Simulation summary

Q: What does LAK on r2SCAN geometries give for an In atom (bonded to 6 O; to 5 O without the defect; 3.53 Å from the defect) at an O vacancy (charge 0; the missing O was bonded to 3 In and 1 Zn; nearest metals In at 1.8 Å, In at 2.0 Å, Zn at 2.5 Å, In at 2.7 Å and In at 3.5 Å) in amorphous InZnO_x (In/Zn = 1/3) (remark: such values missed their lab check, which had only other elements; a learned potential made the glass; it may ionize in a larger cell)?
A: The quadrupole coupling constant C_Q of ¹¹⁵In is -214 MHz.

Task: estimate the HSE06 ΔSCF on r2SCAN+rVV10 geometries result for a C atom (bonded to O and 2 C) of intact adsorbed hexafluoroacetylacetone (enol) on clean anatase TiO2(101) (adsorption density 0.86 nm⁻²) (remark: its lab check passed, but had no case like this; at best metastable, as a reacted form is lower).
Answer: binding energy E_b of the carbon 1s level with respect to the vacuum level of the surface without adsorbates (calibrated to one measured line) 292.12 eV

Task: estimate the HSE06 result for a regular Ge-Ge bond with added H near the interface of nitrided GeO2 on Ge(001) (1.1 Å into the Ge from interface 2) (remark: one site in one model; a metastable level; the passivant doesn't stay bonded at the defect; the defect moves or rebonds away from this site; its depth differs with its charge; this method missed its lab check).
Answer: energy of the 0/-1 charge transition level above the valence-band maximum of germanium 0.35 eV

Task: estimate the r2SCAN result for an O atom (bonded to 3 Ga; 3.75 Å from the defect) at an O vacancy holding two H (charge +2; as one H on metal and a hydroxyl; the missing O was bonded to 2 Ga and 1 Zn; nearest metals Ga at 1.9 Å, Ga at 2.2 Å, Zn at 2.6 Å, Ga at 3.0 Å and Ga at 3.6 Å) in a-InGaZnO (In:Ga:Zn = 1:4:1) (remark: such values missed their lab check; a learned potential made the glass).
Answer: oxygen-17 quadrupolar coupling C_Q 6.34 MHz and asymmetry parameter of the nuclear quadrupole interaction 0.06

Q: What does r2SCAN+rVV10 give for a single Pt adatom on Ir(111) under 3% of biaxial tension (remark: this method missed its lab check on metal adatoms; the program warned about an electronic state)?
A: The adsorption energy relative to the free atom (negative = bound) is -5.365 eV.

Task: estimate the detailed balance with unit sticking on r2SCAN+rVV10//rev-vdW-DF2 result for HfF4/HfSi(210) (Si termination, lattice parameters b < c < a) (remark: the same calculation in rev-vdW-DF2 missed its lab check on binding energies).
Answer: base-10 logarithm of the desorption rate constant in s⁻¹ at 200 °C -10.7, base-10 logarithm of the desorption rate constant in s⁻¹ at 300 °C -5.8 and base-10 logarithm of the desorption rate constant in s⁻¹ at 400 °C -2.5

Q: What does r2SCAN give for a freestanding 1.09-nm-thick (001)-oriented thin film of HfSi2 (hafnium disilicide) in Cmcm, orthorhombic (6 atomic layers thick, [1-10] transport direction, T = 300 K) (remark: not checked against measurements)?
A: The conductance per unit width in the ballistic limit is 3.95 G₀/nm, the ballistic conductance per unit cross-sectional area is 0.280 ×10¹⁵ S/m², the area-normalized ballistic conductance relative to bulk is 1.15 and the electrical conductivity normalized to the bulk value for the same constant relaxation time is 1.40.

Task: estimate the RPBE//rev-vdW-DF2 result for the reaction SiH2Cl2* → SiH2Cl* + Cl* on Ni/Si-terminated NiSi(111) precovered with 1.9 dmap per nm² (1.54 nm² cell, dmap: 1-dimethylamino-2-propoxide) (remark: not checked against measurements; an adsorbed state may be short-lived; only a state on top of the layer, and a chemisorbed one may have been missed; the layer has a lower arrangement that the search missed).
Answer: Δ_rE for separately adsorbed species -0.67 eV

Task: estimate the r2SCAN ΔSCF on r2SCAN+rVV10 geometries result for a Ru atom (bonded to 4 O, and to O of the surface) of intact adsorbed RuO4 on bare hexagonal La2O3(0001) (coverage 0.83 per nm²) (remark: not checked against measurements; a little less sure, as it converged slowly; less sure for a transition metal in a compound).
Answer: ruthenium 3d5/2 core-electron binding energy shift (ΔCEBE) from Ru bonded to 4 O in gaseous RuO4 -4.47 eV and Ru 3d5/2 core-level shift minus its initial-state part, relative to Ru bonded to 4 O in gas-phase RuO4 -3.64 eV

Q: What does rev-vdW-DF2 give for the reaction 2 Ni(EtCp)2(g) + 54 Al(CH3)2Cl(g) → Ni2Al3(s) + 24 AlH(CH3)2(g) + 27 Al(CH3)Cl2(g) + 18 C2H2(g) + 25 CH3(g) (remark: this method missed its lab check, putting depositions too far uphill)?
A: The ΔE_el for the reaction is 102.96 eV, the reaction Gibbs energy at 200 °C with all gaseous species at partial pressures of 1 bar is 70.44 eV, the reaction Gibbs energy at 300 °C with all gaseous species at partial pressures of 1 bar is 65.05 eV and the reaction Gibbs energy at 400 °C with all gaseous species at partial pressures of 1 bar is 59.58 eV.

Q: What does r2SCAN give for vacancy-assisted Rh migration in TiSi2 (titanium disilicide) in Cmcm, orthorhombic (Ti-site substitution plus Ti vacancy, a < c < b cell convention)?
A: The Bader charge of Rh in the lowest-energy configuration is -1.02 e, the magnetic moment of the rhodium atom in the minimum-energy configuration is 0 μB, the ground-state relaxation volume is -3.1 Å3 and the nearest rhodium-silicon separation in the lowest-energy state is 2.38 angstrom.

Task: estimate the ωB97M-V/C-PCM//B3LYP-D4 result for the oxidative attack of H2O2 on the Zn–S bond of the Zn(OH)(H2O)2–SH cluster model of ZnS in water (reactants plus 3 explicit H2O, etchant conc. 1 M, multistep oxidative route) (remark: this method missed its lab check; probably too high, as this functional overestimates saddles with a long O-O bond; the metal has fewer neighbors than in many solids, so may react far more easily than its film; the metal may hold too few waters; ωB97M-V's barriers on metals are below measured ones).
Answer: effective activation Gibbs energy at 25 °C (maximum rise above the lowest preceding minimum, reactants included) 133.1 kJ mol⁻¹ and log10 of the reaction rate per bond in 1/s from the Eyring equation at 25 °C with 1 M etchant -10.5

Task: estimate the r2SCAN on HSE06 geometries result for the (Cu_Zn–In_Zn) defect complex in wurtzite zinc monoxide in P6_3mc, hexagonal (charge +1, spin 1/2, about C1 symmetry, nucleus: O with 1 Cu at 1.91 Å and 3 Zn at 1.96 to 1.99 Å, 1.91 Å from the atom with the most spin) (remark: in a test radical the isotropic part was over 25% off the all-electron value).
Answer: ¹⁷O isotropic hyperfine coupling constant -16.9 MHz and uniaxial hyperfine constant b of the oxygen-17 nucleus (A∥ = a + 2b) -12.8 MHz

Task: estimate the r2SCAN result for Pb_Al in ordered Ga0.125Al0.875N in Cm, monoclinic (chemically ordered alloy, 2a site, 4 N neighbors, mean bond length 1.90 Å).
Answer: unpaired electron count at charge +1 0.0, unpaired electron count at charge 0 1, unpaired electron count at charge -1 0.0 and Pb local moment for q = 0 (PAW sphere) 0.15 μB

Task: estimate the HSE06 on r2SCAN geometries result for an O atom (of a hydroxyl; neighbours Ga at 1.87 Å (which has 4 O), Ga at 1.89 Å (5 O); H at 1.016 Å; 1.02 Å from the defect) at interstitial H (charge +1; as a hydroxyl; nearest metals Ga at 2.3 Å, Ga at 2.6 Å, In at 2.7 Å, Ga at 2.8 Å and In at 3.0 Å) in amorphous In-Ga-Zn oxide (In:Ga:Zn = 1:2:1) (remark: such values missed their lab check; a learned potential made the glass).
Answer: oxygen-17 quadrupolar coupling C_Q 6.39 MHz and asymmetry parameter of the nuclear quadrupole interaction 0.53

Q: What does HSE06 at r2SCAN's lattice give for the (O_As–H_i) defect complex in cubic gallium monoarsenide (charge 0, C3v symmetry, local vibrational mode: the 2nd highest of 4, shared by the defect's O and H, 2-fold degenerate) (remark: the cell may be too small)?
A: The harmonic wavenumber for a supercell of 64 lattice sites with single-k-point sampling is 447 cm^-1.

Task: estimate the HSE06 result for the (C_O–Zn_Al) defect complex in corundum (aluminum(III) oxide) (charge +2, spin 1/2, about C1 symmetry, nucleus: Al with 5 O at 1.84 to 1.99 Å and 1 C at 2.18 Å, 2.18 Å from the atom with the most spin) (remark: the isotropic part lacks core polarization).
Answer: a_iso(²⁷Al) 17.5 MHz and ²⁷Al dipolar hyperfine coupling b (A_∥ = a_iso + 2b) 5.85 MHz

Q: What does transition-state theory on RPBE//r2SCAN+rVV10 give for the reaction O-Zr(NEtMe)3* + H → O-Zr(NEtMe)2(NMeCHMe)* + H2 (hydrogen abstraction by a radical; following O-H* + Zr(NEtMe)4 → O-Zr(NEtMe)3* + HNEtMe; the grafted Zr is bonded to one O and one OH of the surface) on (101) surface of α-cristobalite SiO2 with 4.9 Q³ silanols per nm² (1.63 nm² surface cell) (remark: not checked against measurements; the saddle may be that of another motion)?
A: The log10 of the pseudo-first-order rate constant (s⁻¹) for reaction of a free site with the gas at 1 Torr and 100 °C is 4.9, the log10 of the pseudo-first-order rate constant (s⁻¹) for reaction of a free site with the gas at 1 Torr and 200 °C is 4.9, the log10 of the pseudo-first-order rate constant (s⁻¹) for reaction of a free site with the gas at 1 Torr and 300 °C is 5.0 and the log10 of the pseudo-first-order rate constant (s⁻¹) for reaction of a free site with the gas at 1 Torr and 400 °C is 5.0.

Q: What does PBEsol+SOC + Landauer transport give for Ag at the Σ3 (112)[1-10] symmetric tilt grain boundary (coherent twin) in bcc W (substituting for W, 1.36 solute atoms per nm²) (remark: the same calculation in r2SCAN missed its lab check on pure metals' clean boundaries; the functionals differ widely on the added resistance; may not be converged)?
A: The RA_doped − RA_clean is 0.090 fΩ m², the areal resistance is 1.28 fΩ m², the mean reflection coefficient for electrons is 50.0 % and the areal Landauer conductance is 0.3912 ×10¹⁵ S/m².

Q: What does HSE06 give for the (Li_Al–O_N) defect complex in wurtzite aluminium nitride in P6_3mc, hexagonal (charge +1, spin 1, about Cs symmetry, nucleus: Al with 4 N at 1.87 to 1.92 Å, 1.92 Å from the atom with the most spin, mean of 2 alike) (remark: the isotropic part lacks core polarization)?
A: The a_iso(²⁷Al) is -11.9 MHz and the ²⁷Al dipolar hyperfine coupling b (A_∥ = a_iso + 2b) is 0.98 MHz.

Q: What does PBEsol give for a perovskite superlattice with BaTiO3 and BaZrO3 layered parallel to the (110) plane (period of 3 + 1 cation planes, relaxed to zero stress) (remark: not checked against measurements)?
A: The energy with respect to 0.75 BaTiO3 + 0.25 BaZrO3 in their perovskite phases is 18.4 meV per formula unit.

Task: estimate the HSE06 result for the (Al_Si–B_Si) defect complex in 3C-carborundum (3C polytype, charge -1, spin 1/2, about Cs symmetry, nucleus: Al with 4 C at 1.96 to 2.12 Å, part of the defect, 2.12 Å from the atom with the most spin) (remark: the isotropic part lacks core polarization).
Answer: smallest-magnitude principal component of A(²⁷Al) 13.0 MHz, principal ²⁷Al hyperfine coupling of second-largest magnitude -32.1 MHz and principal ²⁷Al hyperfine coupling of largest magnitude -32.1 MHz

Task: estimate the LAK on r2SCAN geometries result for hexagonal SiC (4H, P6₃mc) containing 7.6×10²⁰ Be atoms/cm³ in place of 1.56% of the Si atoms (neutral impurity under periodic boundary conditions, hexagonal-layer site surrounded by 4 C, site-symmetry group 3m, cell held at the undoped r2SCAN lattice, without spin-orbit coupling) (remark: not checked against measurements; another form is close in energy, and other methods may prefer it; its carriers are neither clearly free nor bound).
Answer: total spin moment per impurity 1.17 μB, atom-resolved magnetic moment M(Be) 0.05 μB and mag. moment on the atoms bonded to Be 0.40 μB

Task: estimate the PBEsol on HSE06 geometries result for the (Cd_Ga–V_N) defect complex in alpha-gallium mononitride (charge +1, spin 1/2, about Cs symmetry, nucleus: N with 4 Ga at 1.90 to 1.97 Å, 3.65 Å from the atom with the most spin, mean of 2 alike) (remark: this charge is never the stable one).
Answer: ¹⁴N isotropic hyperfine coupling constant 4.08 MHz, dipolar hyperfine coupling T of ¹⁴N (A∥ = A_iso + 2T) 1.47 MHz, ¹⁴N NQCC 0.63 MHz and spin density integrated over the atom's Voronoi cell 0.029 electrons